formula & space group & theory & heat of formation [eV per atom] \\
\hline
ZnCd4S3Te2 & P1, No. 1 & r2SCAN & -0.71 \\
Sr2Ru4GaGeAs2 & Amm2, No. 38 & PET-OMat-S (machine-learned potential) & -0.53 \\
K2HgSiS4 & I-42m, No. 121 & WC & -0.79 \\
Nb6PtAg & Pm-3, No. 200 & optB88-vdW & -0.11 \\
MgK2ZnH4F2 & I4/mmm, No. 139 & LDA & -1.33 \\
Cu2GaAl & C2/m & r2SCAN & -0.06 \\
Mg2Pt3As & R-3m, No. 166 & r2SCAN & -0.65 \\
TiMo2Pt2Al3 & P4mm, No. 99 & r²SCAN-L & -0.51 \\
Mg2TiSn & P4/mmm, No. 123 & MACE-MPA-0 (machine-learned potential) & -0.16 \\
WTiGeSi3 & P4/mmm & PBEsol & -0.43 \\
Y4AgAl3 & I4/mmm, No. 139 & r2SCAN & -0.43 \\
WRuIr2 & P4/mmm & PBEsol & -0.28 \\
In2Bi & P63/mmc, No. 194 & r2SCAN & 0.02 \\
Pd2SO & Fmmm, No. 69 & PBEsol & -0.40 \\
Ge3SnS2Se2 & Cmmm, No. 65 & r2SCAN & -0.17 \\
TiCu2Al3 & Pm & LDA & -0.25 \\